We ran r²SCAN+rVV10 on rev-vdW-DF2 geometries on an ordered monolayer of the thiol C6H5F9S (R-SH → RS* + ½ H2, R = 1H,1H,2H,2H-perfluorohexyl) on adsorbate-free Co(0001) surface (3.17 molecules per nm², 1 per cell) (remark: this kind of calculation missed its lab check; such changes were mostly too negative) and found that its ΔΦ is -0.78 eV.

We ran BEEF-vdW on rev-vdW-DF2 geometries on an ordered monolayer of the thiol C11H22S (R-SH → RS* + ½ H2, R = undec-10-enyl) on adsorbate-free Ag(111) surface (3.97 molecules per nm², 2 per cell) (remark: this kind of calculation missed its lab check; without the metal adatoms that real thiolates bind; such changes were mostly too negative) and found that its ΔΦ is -0.23 eV.